Compound, Case, Theory, Remark, NQCC C_Q for ¹⁷O [MHz]
low-density a-InGaZnO4 (ρ = 4.75 g/cm³), "O atom (bonded to 2 In, 1 Ga and 1 Zn; to 1 In, 1 Ga and 2 Zn without the defect; 1.80 Å from the defect) at an O vacancy (charge 0; the missing O was bonded to 3 In and 1 Ga; nearest metals In at 2.0 Å, Ga at 2.0 Å, In at 2.2 Å, In at 2.5 Å and Zn at 3.5 Å)", HSE06 on r2SCAN geometries, such values missed their lab check; a learned potential made the glass, -2.02